1. Sn4S5Se3 in Cm, Cm order with 50% unlike pairs: MACE-MPA-0 (machine-learned potential) (remark: doubtful: it includes the strain energy of another functional's geometry) relative energy taking the Cm atomic ordering with 33% unlike-species pairs as zero -5.525 meV per atom
2. Cd2SSe in R3m, (0001) biaxial strain, ε = +2%: Stillinger-Weber (force field) average volume per atom 27 Å³/atom
3. SnHfSi2O8 in C2, on the lattice of SnGeSi2O8: r²SCAN computed electronic band gap 4.0 eV
4. Mg2Zn5STe6 in R3m: PBE heat of formation -0.6 eV per atom
5. Li4AgF5 (lithium silver fluoride) in C2/m, (001) biaxial strain, ε = +0.75%: PBEsol maximum first-shell bond length around lithium 2.090 Å, ε_⊥ (normal to the (001) plane) -0.760 %
6. Ga6Al2NP7 in Pm, (100) biaxial strain, ε = -0.8%: PBE harmonic mean of the directional hole effective masses 0.234 m₀, ΔE vs. the undeformed cell 1.582 meV per atom, ⟨σ_∥⟩ (tension positive) -1.464 GPa
7. Ga6AsSb5 in Cm: PBE0 computed electronic band gap 1.1 eV
8. WVSe4 (tungsten vanadium selenide), sheet, constrained to the WMoSe4 lattice: PBE density of states N(E) averaged over approximately E_F ± 0.2 eV 0.426 states/eV per atom, near-E_F spin polarization -17.13 %, maximum local spin moment 0.619 Bohr magnetons
9. Mo2CoNiSi8 (molybdenum cobalt nickel silicide) in P2/m, under 12 GPa pressure: PBE average volume per atom 14 Å³/atom
10. monoclinic InSe in C2/m: vdW-DF-cx average volume per atom 26 Å³/atom
11. Ta3WMo4N4 (tantalum tungsten molybdenum nitride) in P4mm: PET-MAD-S 1.6 (machine-learned potential) softest optical mode frequency at q = 0 (negative if unstable) 57.87 cm^-1
12. Zr3VC4 (zirconium vanadium carbide) in Pm-3m: PBEsol average volume per atom 12 Å³/atom